Calculated properties

With LAK with a full core hole on r2SCAN geometries, we obtain for an O atom (neighbours Zn at 1.93 Å (which has 4 O), Zn at 2.04 Å (5 O), In at 2.12 Å (5 O)) in amorphous InGaZnO4 (defect-free, quenched sample 3, 1 eV broadening, energy scale calibrated to ZnO's measured peak) (remark: such values missed their lab check; a learned potential made the glass) an onset energy of the oxygen K-edge NEXAFS spectrum at the 0.25 Mb level of 530.95 eV, an absorption-weighted mean photon energy ⟨E⟩ at the O K edge from 528 to 548 eV of 538.26 eV, a X-ray absorption peak energy E_p (O K edge, 1st of 4 peaks) of 534.0 eV, a position of the 2nd of 4 oxygen K-edge absorption peaks of 535.9 eV, an O K-edge XANES peak position (peak 3 of 4) of 538.9 eV and an energy of the 4th of 4 peaks in the oxygen K-edge X-ray absorption spectrum of 544.8 eV.